InN in P63mc, threading edge (a-type) dislocation, Burgers vector 1/3⟨11-20⟩, line along [0001], glide plane (1-100), core structure: 4 ring, dipole array with cores 20 Å apart; r2SCAN (remark: the same calculation in HSE06 missed its lab check; the cell has little or no gap, so it may not be converged); highest occupied electronic state referenced to the bulk valence band edge (bulk Eg = 0.08 eV) 0.30 eV; lowest empty electronic level referenced to the bulk Ev (Eg,bulk = 0.08 eV) 0.33 eV
a-InGaZnO (In:Ga:Zn = 2:3:1), Ga atom (neighbours O at 1.87, 1.89 and 1.91 Å; nearest metal Ga at 3.12 Å; 1.83 Å from the defect) with the most spin in its sphere at an O vacancy (charge +1; the missing O was bonded to 2 In and 2 Ga; nearest metals Ga at 1.8 Å, Ga at 2.1 Å, In at 2.2 Å, In at 2.5 Å and Zn at 3.3 Å); LAK on r2SCAN geometries (remark: a learned potential made the glass; this form is never the stable one in HSE06); site-projected s spin magnetisation (PAW sphere) 0.120 electrons; p component of the local spin magnetization in the PAW sphere 0.088 electrons; d-orbital spin population in the atom's PAW sphere 0.002 electrons
Si2H6 on Ru/Si-terminated RuSi(110) (CsCl prototype); RPBE//rev-vdW-DF2 (remark: the same calculation in rev-vdW-DF2 missed its lab check; an adsorbate has partly split); ΔE_ads (negative for stable adsorption) -1.77 eV; formation energy referenced to gas-phase SiH4 and H2 -1.65 eV
amorphous In-Ga-Zn oxide (In:Ga:Zn = 2:1:1), Zn atom (bonded to 4 O; 3.96 Å from the defect) at an O vacancy (charge +2; the missing O was bonded to 4 In; nearest metals In at 2.1 Å, In at 2.2 Å, In at 2.6 Å, In at 2.9 Å and In at 3.5 Å); HSE06 on r2SCAN geometries (remark: such values missed their lab check; a learned potential made the glass; the sign means little, as η is near 1); ⁶⁷Zn quadrupole coupling constant (C_Q) -16.6 MHz
HfO2(-111) (monoclinic, fluorinated surface, 18.3 F/nm²), reaction Hf(OCH3)* + F* + Si(CH3)3(OCH3)(g) → Hf(OCH3)2* + SiF(CH3)3(g) at a top Hf atom (originally bonded to already come out onto the surface, 6.3 Å from its site, and has 6 F), reconstructed surface, 1.31 nm² cell; RPBE//r2SCAN+rVV10 (remark: not checked against measurements; includes a rearrangement of the surface; the surface has many rebuilt forms, and lower ones may exist; the surface is metastable, as it has a lower form); ligand-uptake reaction energy 0.09 eV
bilayer of a-HfO2 on top of a-Al2O3, O atom (bonded to 1 H at 0.96 Å and 2 Al at 1.89 to 1.99 Å; bonded to the added H; 2.6 Å into the amorphous Al2O3 from the interface) at interstitial H (charge +1; 1.9 Å into the amorphous Al2O3 from the interface) in a stack; HSE06 ΔSCF (remark: atoms' shifts narrowly missed their lab check; one small model of the interface); XPS binding-energy shift of O 1s from the same atom's defect-free value 2.73 eV
Ir(211) with adsorbed CH; r2SCAN+rVV10//rev-vdW-DF2 (remark: the same calculation in rev-vdW-DF2 missed its lab check); formation energy referenced to gas-phase CH4 and H2 0.45 eV
the aqueous cleavage of the Si-O bond of Si(OH)2-O in the ring Si(OH)2O(Si(OH)2O) (a cluster model of strained SiO2) by OH⁻, 3 further explicit waters, etchant at 1 mol/L, associative path; ωB97M-V/C-PCM//B3LYP-D4 (remark: this method missed its lab check; the change with temperature is unreliable); common logarithm of the transition-state theory (TST) rate per bond per second in 1 molar etchant at 80 °C 6.7
Ti(NH2)I3* → Ti(NH)I3* + H* on N/Ti-terminated TiN(100); RPBE//rev-vdW-DF2; Ea from the adsorbed reactant 1.36 eV
isolated Fe⁰–Tl⁰ atom pair, lowest-energy state found, ratio of the interatomic potential to the unscreened nuclear repulsion; scalar-relativistic r2SCAN (remark: not checked against measurements); screening function at r = 0.35 Å 0.0872; screening function at r = 0.4 Å 0.0679; screening function at r = 0.45 Å 0.0539; screening function at r = 0.5 Å 0.0433; screening function at r = 0.6 Å 0.0280; screening function at r = 0.7 Å 0.0181
gas-phase dissociation AlMe2(iBu)⁻ → AlMe2 + iBu⁻; ωB97M-V//ωB97X-D3(BJ) (remark: not checked against measurements; the ion is at best metastable); ΔE_diss(0 K) 3.26 eV
amorphous InGaZnO4, O atom (bonded to 3 In and 1 Zn; 2.65 Å from the defect) at an O vacancy holding one H (charge +1; as H on metal; the missing O was bonded to 3 In and 1 Ga; nearest metals In at 2.1 Å, In at 2.2 Å, Ga at 2.3 Å, In at 2.3 Å and Ga at 3.3 Å); HSE06 on r2SCAN geometries (remark: such values missed their lab check; a learned potential made the glass); nuclear quadrupole coupling constant C_Q of ¹⁷O 4.50 MHz